{"compound": "rhombohedral Ti8C5", "space_group": "R-3m", "system": "neutral oxygen interstitial, 26-atom cell, from the pure elements", "method": "GGA-PBE", "E_form [eV]": -5.58}
{"compound": "rhombohedral sodium lanthanum oxide(11-20) surface", "space_group": "R-3m", "system": "7.3 Å film", "method": "HSE06@PBE", "E_vac − E_VBM [eV]": 4.80}
{"compound": "trigonal calcium nitride hydride(11-20) surface", "space_group": "P-3m1", "system": "3.5 Å film", "method": "PBEsol+D3", "remark": "doubtful: it includes the strain energy of another functional's geometry", "E_surf [J m-2]": 0.84}
{"compound": "Cs2TiPCl", "space_group": "P-6m2", "method": "r²SCAN", "DOS within ~0.4 eV of E_F [states/eV per atom]": 0.536, "spin polarisation near the Fermi level [%]": 74.26, "largest atomic spin magnetic moment [μB]": 1.322}
{"compound": "IrCo6", "space_group": "C2/m", "system": "(100) surface, 12.4 Å film", "method": "GGA-PBE", "remark": "doubtful: it includes the strain energy of another functional's geometry", "E_surf [J m-2]": 2.54}
{"compound": "orthorhombic ordered YAl0.5In0.5N2", "space_group": "Pmm2", "method": "GGA-PBEsol", "remark": "doubtful", "hole effective mass (harmonic mean over directions) [m0]": 0.538}
{"compound": "NaAlGe", "space_group": "P4/nmm", "method": "GGA-PBE", "DOS within ~0.2 eV of E_F [states/eV per atom]": 0.147}
{"compound": "monoclinic Ga3InAl2Sb6(010) surface", "space_group": "Cm", "system": "19.7 Å film", "method": "GGA-PBEsol", "E_vac − E_VBM [eV]": 4.59}
{"compound": "rhombohedral Zr3CN", "space_group": "R3c", "system": "selenium incorporated on the nitrogen sublattice, 1 in 6", "method": "MACE-MPA-0 (machine-learned potential)", "substitution energy E_sub [eV]": 2.30}
{"compound": "In2GaAs2Sb", "space_group": "P-3m1", "system": "under -0.8% of biaxial strain in the (0001) plane (on the ordered crystal's own axes)", "method": "PBE+D3(BJ)", "DOS within ~0.4 eV of E_F [states/eV per atom]": 0.486}
{"compound": "trigonal ordered Cd0.5Hg0.5Te(11-20) surface", "space_group": "P3m1", "system": "4.7 Å film", "method": "GGA-PBE", "electron affinity [eV]": 3.53}
{"compound": "Ge2SiN4", "space_group": "R3m", "method": "GGA-PBE", "length of lattice vector a [Å]": 5.757, "c [Å]": 14.09}
{"compound": "tetragonal CoFeO2(110) surface", "space_group": "P4/mmm", "system": "6.3 Å film", "method": "revPBE", "remark": "not the ground state", "electron work function [eV]": 3.46}
{"compound": "trigonal CuAl2", "space_group": "P-3m1", "system": "neutral carbon interstitial, 27-atom cell, Cu-rich", "method": "LAK", "remark": "doubtful: it includes the strain energy of another functional's geometry", "E_form [eV]": 1.88}
{"compound": "monoclinic AlGa2In3N6", "space_group": "Cm", "system": "sulfur incorporated on the nitrogen sublattice (next to 3 Ga and 1 In), 1 in 18", "method": "GGA-PBE", "length of lattice vector a [Å]": 12.56, "b [Å]": 3.410, "c [Å]": 8.181, "mean dopant–neighbour distance over the 4 closest atoms [Å]": 2.372, "relative change in mean atomic volume [%]": 3.735}
{"compound": "tetragonal YLaSi", "space_group": "I4/mmm", "system": "neutral vacant yttrium site, 30-atom cell", "method": "GGA-PBEsol", "DOS within ~0.4 eV of E_F [states/eV per atom]": 0.990}
{"compound": "monoclinic ordered InP0.8As0.2", "space_group": "Cm", "system": "neutral vacant phosphorus site (site 4 of 4), 30-atom cell", "method": "DFT-LDA", "calculated E_LUMO − E_HOMO [eV]": 0.000}
{"compound": "orthorhombic RuCoNbTi", "space_group": "Imma", "method": "GGA-PBEsol", "volume [A^3/atom]": 14.2}
{"compound": "trigonal ordered InSe0.5S0.5", "space_group": "P3m1", "method": "HSE06@PBE", "calculated largest energy gap near the Fermi level [eV]": 1.161, "calculated E_LUMO − E_HOMO [eV]": 1.161}
{"compound": "FeB-type hafnium monosilicide(100) surface", "system": "10.2 Å film", "method": "DFT-LDA", "remark": "doubtful: it includes the strain energy of another functional's geometry", "E_surf [J m-2]": 2.85}
{"compound": "fluorite-type nickel disilicide(111) surface", "system": "12.4 Å film", "method": "GGA-PBE", "remark": "doubtful: it includes the strain energy of another functional's geometry", "E_surf [J m-2]": 1.01}
{"compound": "SnBiSbTe4", "space_group": "R3m", "method": "DFT-LDA", "Voigt–Reuss–Hill shear modulus [GPa]": 26.75, "Hill Young's modulus E_H [GPa]": 66.13, "C11 [GPa]": 85.14, "C12 [GPa]": 20.85, "C13 [GPa]": 29.09}
{"compound": "rhombohedral InAgGe2O6(11-20) surface", "space_group": "R-3", "system": "5.2 Å film", "method": "HSE06@PBE", "calculated band gap [eV]": 2.49}
{"compound": "spinel cobalt(II,III) oxide", "system": "neutral vacant oxygen site, 28-atom cell", "method": "GGA-PBEsol", "remark": "not the ground state", "mean outward NN displacement Δr around the defect [Å]": -0.081, "maximum host-atom displacement [Å]": 0.128}
{"compound": "rhombohedral AlScY2O6(11-20) surface", "space_group": "R-3", "system": "5.5 Å film", "method": "MACE-MPA-0 (machine-learned potential)", "E_surf [J m-2]": 0.92}
{"compound": "HfSSe", "system": "ultrathin sheet", "method": "PW91", "electron affinity [eV]": 5.05}
{"compound": "dimanganese arsenide", "system": "thin (100)-oriented layer, about 7 Å thick, with Fe for the outermost Mn", "method": "GGA-PBEsol", "DOS within ~0.2 eV of E_F [states/eV per atom]": 0.848, "spin polarisation near the Fermi level [%]": -15.64, "largest atomic spin magnetic moment [μB]": 3.295}
{"compound": "monoclinic sodium chromite", "space_group": "C2/m", "method": "GGA-PBEsol", "largest atomic spin magnetic moment [μB]": 2.682}
{"compound": "Sb4Se3Te3", "space_group": "C2/m", "system": "(010) surface, 4.1 Å film", "method": "DFT-LDA", "E_vac − E_VBM [eV]": 4.98}
{"compound": "monoclinic SnZrN2Cl2", "space_group": "C2/m", "method": "PBE+D3(BJ)", "average interlayer distance d [Å]": 9.416}
{"compound": "triclinic Ge5Si7", "space_group": "P1", "system": "antimony incorporated on the germanium sublattice (site 5 of 5), 1 in 10", "method": "MACE-MPA-0 (machine-learned potential)", "substitution energy E_sub [eV]": 0.52}
{"compound": "trigonal GaIn5N6(10-10) surface", "space_group": "P31m", "system": "15.6 Å film", "method": "GGA-PBEsol", "E_vac − E_VBM [eV]": 5.32}